Calculated properties

Within PBEsol, an ultrathin sheet of ordered BiPSe0.5S1.5Te (remark: doubtful) is found to have an ionization potential of 5.29 eV.
Within HSE06, an ultrathin sheet of ZrSnS4 (zirconium tin sulfide) is found to have an ionization potential of 7.16 eV.
A sheet of Sn3SeS5 was studied in PBE (remark: doubtful), where its ionization potential equals 6.50 eV.
An ultrathin sheet of RbF (rubidium fluoride) was studied in vdW-DF-cx, where its ionization potential equals 5.32 eV.
Within LDA, an ultrathin sheet of WSSe (remark: doubtful) is found to have an ionization potential of 5.33 eV.
An ultrathin sheet of ordered Sn0.5Ge0.5Bi2Te4 was studied in HSE06@PBE, where its ionization potential equals 5.14 eV.
A sheet of SbP (+4.5% biaxial strain in its plane) was studied in revPBE+SOC (remark: doubtful), where its ionization potential equals 4.38 eV.
Within WC, an ultrathin sheet of H3OF is found to have an ionization potential of 8.22 eV.